Ag2HgGeSSe3 (Cm), (010) surface, 8.3 Å film
functional: PBEsol
ionization potential: 5.82 eV

Br6 Cs1 Mn1 Sc1(11-20) slab (P312, trigonal), t_film = 13.6 Å
functional: HSE06
ionization potential: 7.31 eV

Cu2CdGeS4 (I-42m), (100) surface, 10.9 Å film
functional: SG4
ionization potential: 5.69 eV

SrMgGe (Pnma), (001) surface, 8.5 Å film
functional: r²SCAN+D3(BJ)
ionization potential: 2.35 eV

S5 Se1 Sn2 V1 (Cm, monoclinic), freestanding sheet, 1L
functional: HSE06+D3(BJ)
remark: doubtful
ionization potential: 6.52 eV

Pb1 S1 Se1 Sn1(010) slab (P21/m, monoclinic), t_film = 8.4 Å
functional: TPSS
ionization potential: 4.69 eV

Ca2SnO4 (Pbam), (100) surface, 11.5 Å film
functional: r²SCAN
ionization potential: 5.79 eV

Cu4 Mg1 P2(001) slab (P42/mnm, tetragonal), t_film = 3.7 Å
functional: HSE06
ionization potential: 4.70 eV

As3 B1 Ga2(100) slab (I-4m2, tetragonal), t_film = 7.5 Å
functional: r²SCAN+D3(BJ)
ionization potential: 4.76 eV

Ag2 Al1 F5(100) slab (Immm, orthorhombic), t_film = 9.2 Å
functional: HSE06
ionization potential: 7.50 eV

Po3Bi2 (R-3m), sheet, 3 layers
functional: HSE06+D3(BJ)
ionization potential: 4.92 eV

CoTeMoO6, neutral O vacancy (1-fold site) in a sheet, 36-atom cell
functional: HSE06
remark: not the ground state; doubtful
ionization potential: 6.08 eV

LiRaFeF6 (P312), (11-20) surface, 10.6 Å film
functional: r²SCAN+rVV10
ionization potential: 7.54 eV

RuInO4, (001) film, about 8 Å thick (on the ordered crystal's own axes)
functional: HSE06
remark: not the ground state; doubtful
ionization potential: 6.78 eV

Ba1 Cr1 Cu1 Te3(010) slab (P21/m, monoclinic), t_film = 4.2 Å
functional: PBEsol
ionization potential: 4.43 eV

F6 K1 Mn1 V1(11-20) slab (P312, trigonal), t_film = 10.9 Å
functional: r²SCAN
ionization potential: 5.30 eV

ordered Hg0.75Zn0.25Se(100) slab (I-42m, tetragonal), t_film = 9.0 Å
functional: HSE06
ionization potential: 6.53 eV

Bi1 In1 S2(010) slab (C2/m, monoclinic), t_film = 3.7 Å
functional: r²SCAN+SOC
ionization potential: 5.71 eV

BaSiSe3 (C2/m), (001) surface, 21.3 Å film
functional: HSEsol
ionization potential: 5.53 eV

As2 Ba1 Cd1 Sr1(110) slab (Cmc21, orthorhombic), t_film = 8.7 Å
functional: r²SCAN+D4
ionization potential: 2.91 eV

ordered Sc0.5Al0.5N, slab cut parallel to the (001) plane, ~8 Å thick ({100} of the parent cubic lattice), outermost Sc replaced by Ga
functional: optB86b-vdW
ionization potential: 4.99 eV

Bi2 I2 S1 Te1, neutral sulfur antisite on the tellurium site (S_Te) in a sheet, 36-atom host supercell
functional: AM05
remark: doubtful
ionization potential: 6.04 eV

trirutile Ta2VO6(100) slab, t_film = 4.8 Å
functional: r²SCAN
remark: not the ground state
ionization potential: 5.56 eV

Sc2 Se2 Te1(100) slab (Immm, orthorhombic), t_film = 3.9 Å
functional: HSE06
ionization potential: 5.89 eV

tetragonal calcium chloride(101) slab, t_film = 10.4 Å
functional: r²SCAN+D3(BJ)
ionization potential: 7.52 eV

Ba1 Cr1 O4 Sr1(010) slab (P21/m, monoclinic), t_film = 11.5 Å
functional: PBEsol
ionization potential: 2.93 eV

Ca3 S1 Te2(11-20) slab (P-3m1, trigonal), t_film = 8.6 Å
functional: BLYP
ionization potential: 4.27 eV

Cd5 S1 Se1 Te3(11-20) slab (R3m, rhombohedral), t_film = 8.9 Å
functional: r²SCAN
ionization potential: 5.74 eV

Re1 S6 Ta1 W1, freestanding sheet
functional: r²SCAN
ionization potential: 5.86 eV

H2 S2 Se1 Th2, arsenic incorporated on the selenium sublattice (As_Se) in a sheet, on 1 of 4 sublattice sites
functional: optB86b-vdW
ionization potential: 6.93 eV

bismuth selenobromide, neutral selenium vacancy defect (v_Se) in a sheet, 36-atom host supercell
functional: HSE06
remark: doubtful
ionization potential: 6.18 eV

Ba1 I4(100) slab (P-1, triclinic), t_film = 11.5 Å
functional: MS1
ionization potential: 6.16 eV